Computed values

At the r2SCAN+rVV10 level, melt-quenched amorphous ZrTiLaOx (Zr:Ti:La = 50:39:11) (remark: a learned potential made the glass) shows a harmonic c_V at 100 K of 0.192 J/(g K), a harmonic c_V at 150 K of 0.303 J/(g K), a harmonic c_V at 200 K of 0.390 J/(g K), a harmonic c_V at 250 K of 0.454 J/(g K), a harmonic c_V at 300 K of 0.500 J/(g K) and a harmonic c_V at 400 K of 0.559 J/(g K). According to r2SCAN+rVV10, melt-quenched amorphous AlNO (atomic ratio Al:N:O = 42.9:14.3:42.9) (remark: a learned potential made the glass) has a specific mass of 3.15 g/cm3.